First-principles data

HfZr2C3 (C2/m), (10-1) surface, ending in HfZr2C3 over HfZr2C3 by r2SCAN -> outer atoms move out from slab middle (C) -0.02 Å, outer atoms move out from slab middle (Zr) -0.07 Å, outer atoms move out from slab middle (Hf) -0.11 Å
L10 PtZn(100), top layer half a layer of Pt, then Zn by r2SCAN -> outer atoms move out from slab middle (Pt) -0.25 Å
orthorhombic B2 Ir2 Y1(010) (Fddd), top layer B, then YIr2 by r2SCAN -> outer atoms move out from slab middle (B) -0.12 Å
monoclinic Ag1 Mn1 O8 P2(10-1) (C2/m), top layer O, then O and 2 O by r2SCAN -> outer atoms move out from slab middle (O) -0.30 Å
cubic Ba3 Bi4 O12(110) (Im-3m), top layer half a layer of Ba2Bi2, then O by r2SCAN -> outer atoms move out from slab middle (Ba) -0.20 Å, outer atoms move out from slab middle (Bi) -0.49 Å
monoclinic La6 N3 S2 Se1(11-2) (C2/m), top layer 3 La, then N3SeS2 by r2SCAN -> outer atoms move out from slab middle (La) -0.12 Å
tetragonal Ag3 Pd1 Sc4(110) (P4/mmm), top layer Ag3 Pd1 Sc4, then Ag3 Pd1 Sc4 by r2SCAN -> outer atoms move out from slab middle (Sc) 0.00 Å, outer atoms move out from slab middle (Pd) -0.30 Å, outer atoms move out from slab middle (Ag) -0.17 Å
tetragonal Mo7 Nb1(101) (P4/mmm), top layer half a layer of NbMo, then 2 Mo by r2SCAN -> outer atoms move out from slab middle (Nb) -0.23 Å, outer atoms move out from slab middle (Mo) -0.32 Å
cubic As1 Pd1 Se1(100) (P213), top layer AsSe, then Pd by r2SCAN -> outer atoms move out from slab middle (Se) 0.03 Å, outer atoms move out from slab middle (As) -0.02 Å
monoclinic Ba2 Mg2 P3(100) (C2/m), top layer Ba, then P by r2SCAN+rVV10 -> outer atoms move out from slab middle (Ba) -0.31 Å
CuScSnSeS2 (Cmcm), (100) surface, ending in CuScSnSeS2 over CuScSnSeS2 by r2SCAN -> outer atoms move out from slab middle (Sc) -0.24 Å, outer atoms move out from slab middle (Se) 0.46 Å, outer atoms move out from slab middle (Sn) -0.32 Å, outer atoms move out from slab middle (S) -0.09 Å, outer atoms move out from slab middle (Cu) -0.27 Å
tetragonal Mg1 Ni1 O2(110) (P4/mmm), top layer Mg1 Ni1 O2, then Mg1 Ni1 O2 by r2SCAN+U -> outer atoms move out from slab middle (Ni) -0.04 Å, outer atoms move out from slab middle (O) 0.01 Å, outer atoms move out from slab middle (Mg) -0.03 Å